DFT results

We ran r²SCAN on tetragonal La3MnN (P4/mmm) and found that its calculated band gap is 0.0 eV. We ran PET-OMat-S (machine-learned potential) on tetragonal V2CuGa (P4/mmm) and found that its volume is 13 Å³ per atom.